DFT results

| Formula | Space group | Case | Functional | Remark | Result |
|---|---|---|---|---|---|
| Cr1 Nb1 S4 | Cmmm | -1.5% biaxial strain in the (001) plane | DFT-LDA | - | density of electronic states g(E) within roughly 0.2 eV on either side of the Fermi level 0.554 states/eV per atom; spin polarization near the Fermi level 15.32 %; maximum site-projected spin moment 2.122 μ_B |
| Ti1 Zn1 | P-6m2 | - | PW91 | - | density of electronic states g(E) within roughly 0.2 eV on either side of the Fermi level 0.623 states/eV per atom; mean carrier speed at the Fermi energy 3.614 10⁵ m/s |
| As2 Cl2 Pt1 Zr1 | P2/m | at 1.5 GPa | r²SCAN+D3(BJ) | - | density of electronic states g(E) within roughly 0.2 eV on either side of the Fermi level 0.328 states/eV per atom |
| Sn1 Te4 Zr1 | - | ultrathin sheet | PW91 | - | density of electronic states g(E) within roughly 0.2 eV on either side of the Fermi level 0.327 states/eV per atom |
| O4 Ti1 V1 | Cmmm | on the lattice of TiNbO4 | SCAN | - | density of electronic states g(E) within roughly 0.2 eV on either side of the Fermi level 0.257 states/eV per atom; spin polarization near the Fermi level 100 %; maximum site-projected spin moment 1.098 μ_B |
| ZrTi3Si4 | Pm | -3% biaxial strain in the (001) plane | GGA-PBE | - | density of electronic states g(E) within roughly 0.2 eV on either side of the Fermi level 0.339 states/eV per atom; energy relative to the unstrained structure 25.25 meV/atom; average in-plane stress (tensile positive) -8.574 GPa |
| Ca1 Pt5 | P6/mmm | - | BLYP | - | density of electronic states g(E) within roughly 0.2 eV on either side of the Fermi level 0.574 states/eV per atom |
| C1 Pb1 Si1 Sn1 | R3m | on the lattice of GeSiCSn | PBE+rVV10L | - | density of electronic states g(E) within roughly 0.2 eV on either side of the Fermi level 0.322 states/eV per atom; mean carrier speed at the Fermi energy 9.241 10⁵ m/s |
| NiCu3 | Cmmm | at 4.5 GPa | AM05 | - | density of electronic states g(E) within roughly 0.2 eV on either side of the Fermi level 0.492 states/eV per atom; mean carrier speed at the Fermi energy 5.588 10⁵ m/s |
| Cl1 Li1 N1 Nb1 | P-6m2 | +1.6% biaxial strain in the (0001) plane | r²SCAN+D3(BJ) | - | density of electronic states g(E) within roughly 0.2 eV on either side of the Fermi level 0.508 states/eV per atom; energy relative to the unstrained structure 7.464 meV/atom; average in-plane stress (tensile positive) 5.670 GPa |
| NbCoAl2 | P4/mmm | +0.75% shear strain between [110] and [001] | GGA-PBEsol | - | density of electronic states g(E) within roughly 0.2 eV on either side of the Fermi level 0.779 states/eV per atom; mean carrier speed at the Fermi energy 3.464 10⁵ m/s; spin polarization near the Fermi level -18.59 %; maximum site-projected spin moment 0.417 μ_B; energy relative to the unstrained structure 0.307 meV/atom; shear component of the stress tensor 0.936 GPa |
| B4 In1 N4 P1 | R3m | - | GGA-PBE | - | density of electronic states g(E) within roughly 0.2 eV on either side of the Fermi level 0.123 states/eV per atom |
| TaW2CN2 | P3m1 | - | WC | - | density of electronic states g(E) within roughly 0.2 eV on either side of the Fermi level 0.311 states/eV per atom |
| Hf2 Mo1 N4 Nb1 | P-6m2 | -0.5% biaxial strain in the (0001) plane | GGA-PBEsol | - | density of electronic states g(E) within roughly 0.2 eV on either side of the Fermi level 0.415 states/eV per atom; energy relative to the unstrained structure 1.106 meV/atom; average in-plane stress (tensile positive) -3.210 GPa |
| ordered NiGa0.4Al0.6 | P4/mmm | - | GGA-PBEsol | - | density of electronic states g(E) within roughly 0.2 eV on either side of the Fermi level 0.420 states/eV per atom |
| Mo1 Nb1 S2 Se2 | P-6m2 | - | PBE+D3(BJ) | - | density of electronic states g(E) within roughly 0.2 eV on either side of the Fermi level 0.497 states/eV per atom |
| Ag2 La1 Li1 | P4/mmm | -0.8% uniaxial strain along [110] | GGA-PBE | - | density of electronic states g(E) within roughly 0.2 eV on either side of the Fermi level 0.691 states/eV per atom; mean carrier speed at the Fermi energy 5.018 10⁵ m/s; energy relative to the unstrained structure 0.132 meV/atom; uniaxial tensile stress (negative in compression) -0.173 GPa |
| ordered Ta0.4Nb0.6C | C2/m | - | r²SCAN | - | density of electronic states g(E) within roughly 0.2 eV on either side of the Fermi level 0.331 states/eV per atom |
| Ta2WNbP4 | P3m1 | - | GGA-PBEsol | - | density of electronic states g(E) within roughly 0.2 eV on either side of the Fermi level 0.295 states/eV per atom |
| Si3 Sn1 Ti2 V2 | Pm | on the lattice of Ti2V2Si3Ge | GGA-PBE | - | density of electronic states g(E) within roughly 0.2 eV on either side of the Fermi level 0.687 states/eV per atom |
| C1 Ge1 Sn2 | R3m | -0.5% biaxial strain in the (10-10) plane | GGA-PBE | - | density of electronic states g(E) within roughly 0.2 eV on either side of the Fermi level 0.187 states/eV per atom; mean carrier speed at the Fermi energy 4.394 10⁵ m/s; energy relative to the unstrained structure 0.461 meV/atom; average in-plane stress (tensile positive) -0.628 GPa |
| B4 N1 P1 Sb2 | R3m | - | GGA-PBEsol | - | density of electronic states g(E) within roughly 0.2 eV on either side of the Fermi level 0.128 states/eV per atom |
| Ag3 Al3 Cu4 | P3m1 | +4.5% biaxial strain in the (0001) plane | r²SCAN | - | density of electronic states g(E) within roughly 0.2 eV on either side of the Fermi level 0.257 states/eV per atom; average in-plane stress (tensile positive) 6.198 GPa |
| Na1 Sn3 | Pm-3m | - | GGA-PBEsol | - | density of electronic states g(E) within roughly 0.2 eV on either side of the Fermi level 0.430 states/eV per atom |
| α-Mg | - | -2.4% biaxial strain in the (11-20) plane | vdW-DF-cx | - | density of electronic states g(E) within roughly 0.2 eV on either side of the Fermi level 0.371 states/eV per atom; average in-plane stress (tensile positive) -2.000 GPa |
| AgCuN | P63/mmc | - | PBE+D3(BJ) | - | density of electronic states g(E) within roughly 0.2 eV on either side of the Fermi level 0.633 states/eV per atom |
| Mo2 S1 Te7 W2 | - | ultrathin sheet, +1.5% biaxial strain in its plane | DFT-LDA | - | density of electronic states g(E) within roughly 0.2 eV on either side of the Fermi level 0.311 states/eV per atom |
| ordered VS1.5Se0.5 | - | ultrathin sheet, on the lattice of Sn2S3Se | GGA-PBE | - | density of electronic states g(E) within roughly 0.2 eV on either side of the Fermi level 0.608 states/eV per atom; spin polarization near the Fermi level 99.52 %; maximum site-projected spin moment 1.290 μ_B |
| Ag1 Pt1 | R-3m | on the lattice of PtCu | GGA-PBE | doubtful | density of electronic states g(E) within roughly 0.2 eV on either side of the Fermi level 0.371 states/eV per atom |
| Cu1 O1 S1 Sr1 | Pm | - | DFT-LDA | - | density of electronic states g(E) within roughly 0.2 eV on either side of the Fermi level 0.365 states/eV per atom |
| ordered GaP0.5Sb0.5 | P3m1 | - | PBE+SOC | doubtful | density of electronic states g(E) within roughly 0.2 eV on either side of the Fermi level 0.040 states/eV per atom |
| O6 Ru1 Sr2 Ti1 | I4/m | +1% biaxial strain in the (100) plane | PBE+U | - | density of electronic states g(E) within roughly 0.2 eV on either side of the Fermi level 0.598 states/eV per atom |